Compound & System & Functional & Remark & Energy of mixing from PbSe and PbS as such sheets [meV/atom] \\
\hline
ordered PbSe$_{0.75}$S$_{0.25}$ & isolated sheet & PBEsol & doubtful: the cell and its end members may not have kept one structure & 7.213 \\
ordered PbSe$_{0.25}$S$_{0.75}$ & isolated sheet & SevenNet-l3i5 (machine-learned potential) & doubtful: the cell and its end members may not have kept one structure & 6.074 \\
ordered PbSe$_{0.625}$S$_{0.375}$ & isolated sheet & PET-OMAD-S (machine-learned potential) & doubtful: the cell and its end members may not have kept one structure & 1.673 \\
ordered PbSe$_{0.5}$S$_{0.5}$ & isolated sheet & MACE-MPA-0 (machine-learned potential) & doubtful: the cell and its end members may not have kept one structure & 4.139 \\